Computed values

r2SCAN predicts that cubic SnRh (P213) has a shear modulus G of 63 GPa and a modulus of elasticity of 166 GPa.